{"formula": "outward migration of chlorine at the aluminum-terminated θ-CuAl2(001) surface", "case": "1.4 Cl nm⁻², initial state: lowest-energy site 2.15–4.3 Å deep, final state: lowest-energy site ≤ 2.15 Å deep", "xc": "RPBE + harmonic transition-state theory on rescaled rev-vdW-DF2 geometries and vibrations", "remark": "not checked against measurements; metastable, as a structure with a displaced host atom lies lower", "log10 of the rate constant in s⁻¹ (200 °C)": 6.1, "log10 of the rate constant in s⁻¹ (300 °C)": 7.2, "log10 of the rate constant in s⁻¹ (400 °C)": 8.0}
{"formula": "CF3OCHF⁻/CF3OCHF2 DEA channel (gas phase, F atom loss with anion rearrangement)", "case": "parent molecule: difluoromethyl trifluoromethyl ether", "xc": "r2SCAN-D4//ωB97X-D3(BJ)", "remark": "not checked against measurements", "thermochemical threshold energy at 0 K [eV]": 1.94}
{"formula": "SiBr3 adsorbed on the (10-12) facet of NbSi2 with Si as the terminating layer", "xc": "optB88-vdW//rev-vdW-DF2", "remark": "the same calculation in rev-vdW-DF2 missed its lab check; some starts fell apart, so it may be short-lived", "formation energy (against HBr(g), SiH4(g) and H2(g)) [eV]": -3.53}
{"formula": "tetragonal (P42/nmc) Hf0.5Zr0.5O2", "case": "clamped to the polar phase's (111) plane at -1% biaxial strain, in its own lowest orientation, one quasi-random Hf16Zr16O64 cell", "xc": "DFT-r2SCAN", "remark": "not checked against measurements", "shortest edge of the pseudocubic cell [Å]": 5.063, "middle edge of the pseudocubic cell [Å]": 5.065, "longest edge of the pseudocubic cell [Å]": 5.218}
{"formula": "NH2/NH-terminated amorphous Si3N4 (4.3 NH2/nm², 4.3 NH/nm²)", "case": "(benzene)(1,3-cyclohexadiene)ruthenium adsorbed on a full inhibitor layer of acetylacetone (enol) (bound by Hacac + NH2* → C5H7O2* + NH3; 3.4 per nm²), 1.16 nm² of surface per supercell", "xc": "rev-vdW-DF2//r2SCAN+rVV10", "remark": "not checked against measurements; one patch of a glass that a learned potential made; the slab has a lower form", "molecular adsorption energy (negative if bound) [eV]": -0.54}
{"formula": "dried amorphous SiO2, with strained, exposed Si and 1.4 free OH per nm²", "case": "surface O atom (bonded to Si, and to C of the adsorbate; 1.6 Å below the adsorbate-free surface's top heavy atom) beside reacted 3-hexyne (inserted into a surface Si-O bond), coverage 0.69 per nm²", "xc": "HSE06 ΔSCF on r2SCAN+rVV10 geometries", "remark": "its lab check passed, but had no case like this; one small patch, and a learned potential made the glass; the surface is metastable, as it has a lower form; other products may be lower", "core-level O 1s binding energy (from the vacuum level of the adsorbate-free surface, calibrated to one measured line) [eV]": 538.17, "core-level O 1s binding-energy shift (relative to the substrate's own line) [eV]": 0.01}
{"formula": "a-In-Ga-O (cation ratio In:Ga = 1:5)", "case": "In atom (neighbours O at 2.06, 2.09, 2.16, 2.17, 2.27 and 2.29 Å; nearest metal Ga at 2.92 Å; 6.08 Å from the defect) at an O vacancy holding one H (charge 0; as H on metal; the missing O was bonded to 3 Ga; nearest metals Ga at 1.8 Å, Ga at 2.1 Å, Ga at 2.3 Å, Ga at 3.2 Å and Ga at 3.3 Å)", "xc": "LAK on r2SCAN geometries", "remark": "a learned potential made the glass; it may ionize in a larger cell; this form is never the stable one in HSE06", "net s spin on the atom (in its PAW sphere) [electrons]": 0.002, "net p spin on the atom (in its PAW sphere) [electrons]": 0.000, "net d spin on the atom (in its PAW sphere) [electrons]": 0.000}
{"formula": "B/P co-doped amorphous silica (3 B and 2 P per 14 Si, Si28B6P4O75 supercell)", "case": "one H2 molecule, at rest in the lowest-energy site of one cell, centered 3.06 Å from the nearest atom of the pristine glass, shortest contact H–O 2.73 Å", "xc": "r2SCAN+rVV10", "remark": "the glass is a bond-switching model", "Bader charge of the molecule [e]": 0.01, "bond length in the molecule [Å]": 0.747, "largest displacement of an atom of the glass [Å]": 0.05, "strain energy of the glass [eV]": 0.00}
{"formula": "layered hexagonal phase of GaN containing calcium at 12.5% and silicon at 12.5% of the cation sites, constrained to stay flat", "case": "zero stress, one Ga36Ca6Si6N48 special quasirandom structure (SQS)", "xc": "HSE06 on r2SCAN+rVV10 geometries", "remark": "not checked against measurements", "highest filled level relative to the wurtzite phase's (aligned at the anions) [eV]": 0.07, "lowest empty level relative to the wurtzite phase's (aligned at the anions) [eV]": -0.09}
{"formula": "HfF4 (100) surface", "case": "reaction HfCl* + 3 F* → Hf vacancy + HfF3Cl(g) at a top Hf atom (originally bonded to 6 F), periodic surface cell, 1.52 nm² in area", "xc": "rev-vdW-DF2//r2SCAN+rVV10", "remark": "not checked against measurements", "desorption energy of the etch product [eV]": 2.65}
{"formula": "amorphous MoO3, OH coverage 4.1 nm⁻² (native MoOx model)", "case": "reaction O-H* + Ru(C6H6)(chd) → O-Ru(chd)(C6H6·H)* (Ru(C6H6)(chd) = (benzene)(1,3-cyclohexadiene)ruthenium), 1.46 nm² surface unit cell, gas-phase pressure of 10 Pa", "xc": "transition-state theory on rev-vdW-DF2//r2SCAN+rVV10", "remark": "this method missed its lab check on sticking probabilities; a lower path may exist; from a constrained structure, not a true saddle; its electronic state is in doubt; one patch of a glass that a learned potential made; the product can fall back, so it assumes a further step that takes 1 s; with estimated vibrations", "log10 of the net rate per site in s⁻¹, ignoring competing reactions (150 °C)": -12.2, "log10 of the net rate per site in s⁻¹, ignoring competing reactions (250 °C)": -9.3, "log10 of the net rate per site in s⁻¹, ignoring competing reactions (350 °C)": -8.3, "log10 of the net rate per site in s⁻¹, ignoring competing reactions (450 °C)": -8.9}
{"formula": "pristine platinum (111) surface", "case": "one impact of a neutral 6.8 eV Xe atom, incident angle 45° (0° = normal), undeflected path 0.88 Å from one Pt and 1.29 Å from a second, both in the topmost layer, sample at 0 K", "xc": "RPBE molecular dynamics", "remark": "not checked against measurements; one trajectory, not a mean", "greatest depth of the Xe (below the host's highest atom, negative above it) [Å]": -1.92, "greatest recoil energy of any of the slab's atoms [eV]": 1.64}
{"formula": "indium gallium zinc oxide", "sg": "P2/m", "case": "defect pair of Al incorporated on the Zn sublattice and an O interstitial, Ga and Zn ordered in rows, charge -1, on the O site with 2 Ga at 1.89 to 1.90 Å and 2 Zn at 1.99 to 2.34 Å, atom: Al with 6 O at 1.76 to 2.27 Å, part of the defect", "xc": "DFT-r2SCAN", "Bader charge of Al (ground state) [e]": 2.52}
{"formula": "Sn-doped rutile TiO2 (1 Sn replacing Ti in 8 formula units)", "case": "(001) film at -2% biaxial strain, space group Immm", "xc": "r2SCAN+rVV10", "remark": "not checked against measurements; functionals give different space groups", "share of O in the valence band edge": 1, "share of Ti in the conduction band edge": 0.93, "share of O in the conduction band edge": 0.05}
{"formula": "zinc-blende indium(III) phosphide", "sg": "F-43m", "case": "P interstitial, charge +1, atom: In with 3 P at 2.45 to 2.48 Å, part of the defect", "xc": "HSE06 ΔSCF on r2SCAN geometries", "remark": "such values missed their lab check, which had only other elements; one k-point can split like atoms by about 0.3 eV", "core-level In 3d binding-energy shift (relative to the perfect crystal) [eV]": 0.63}
{"formula": "decomposition C2H6* → C2H5* + H* over Al-terminated γ-TiAl(110)", "xc": "harmonic transition-state theory on rev-vdW-DF2", "remark": "this method missed its lab check on barriers; a lower minimum than the products' lies just after the saddle", "log10 of the backward rate constant in s⁻¹ (300 °C, per site at unit coverages)": 1.9}
{"formula": "Ru(10-15) with adsorbed CHNC(CH3)NC", "xc": "rev-vdW-DF2", "remark": "this method missed its lab check", "formation energy (against CH4(g), NH3(g) and H2(g)) [eV]": 3.84}
{"formula": "the gas-phase dissociative ionization e⁻ + BiOCl → BiCl⁺ + O + 2 e⁻", "xc": "CCSD(T)//ωB97X-D3(BJ)", "remark": "not checked against measurements", "thermochemical threshold energy at 0 K [eV]": 11.69}
{"formula": "zirconium trialuminide", "sg": "I4/mmm", "case": "off-center substitutional F at the Al site, 4d Wyckoff site of Al, ZrAl3 structure type, Pearson symbol tI16", "xc": "DFT-PBEsol", "remark": "not checked against measurements", "formation energy relative to that of F's most stable site (extreme Al-rich limit, where a native defect costs no energy) [eV]": 2.68, "formation energy relative to that of F's most stable site (extreme Zr-rich limit, where a native defect costs no energy) [eV]": 0.59, "formation energy relative to that of F's most stable site (chemical potentials midway between their two extremes) [eV]": 1.03}
{"formula": "SiCl2F surface species on C54-TiSi2(131) with Si and Ti in the outermost layer (axis lengths a < b < c)", "xc": "optB88-vdW//rev-vdW-DF2", "remark": "the same calculation in rev-vdW-DF2 missed its lab check; some starts fell apart, so it may be short-lived", "formation energy (against HF(g), SiH4(g), HCl(g) and H2(g)) [eV]": -4.92}
{"formula": "surface reaction cyclo[CCCHCHCH](ads) → CHCHCHCC(ads) on PtSi(011) with Si termination (b < a < c setting)", "xc": "harmonic transition-state theory on RPBE//rev-vdW-DF2", "log10 of the forward rate constant in s⁻¹ (200 °C)": -14.4, "log10 of the forward rate constant in s⁻¹ (300 °C)": -9.6, "log10 of the forward rate constant in s⁻¹ (400 °C)": -6.2}
{"formula": "hydroxylated m-HfO2(-111) with terminal and bridging OH coverages of 2.3 and 2.3 nm⁻²", "case": "C atom (bonded to 2 H, N and C; one of 2 alike) of intact adsorbed trimethyl(pyrrolidino)silane, surface concentration Γ = 0.76 nm⁻²", "xc": "HSE06 ΔSCF on r2SCAN+rVV10 geometries", "remark": "not checked against measurements", "core-level C 1s binding-energy shift (relative to C bonded to 2 H, N and C in gaseous SiMe3(NC4H8)) [eV]": -0.32}
{"formula": "SiI* + H* → HI* + Si* on the silicon-terminated (110) surface of Mo5Si3", "xc": "rev-vdW-DF2", "Si-I distance in the transition state (breaking bond) [Å]": 3.42, "I-H distance in the transition state (forming bond) [Å]": 1.77, "magnitude of the transition state's imaginary frequency (rigid slab) [cm-1]": 59, "net Bader charge on the adsorbate in the transition state [e]": -0.12, "zero-point correction to the forward barrier [eV]": -0.09}
{"formula": "hydrogen-covered germanium (110) surface", "case": "reaction SnH4(g) + H* → SnH3* + H2(g) (exchange with a surface group; the two bonds swap partners) at a surface Ge atom, slab model with a 1.36 nm² lateral cell", "xc": "r2SCAN+rVV10", "zero-point correction to the activation barrier (from the adsorbed state) [eV]": -0.06, "zero-point correction to the transition-state energy (relative to the separated reactants) [eV]": -0.04, "zero-point correction to the adsorption energy before reaction [eV]": 0.03}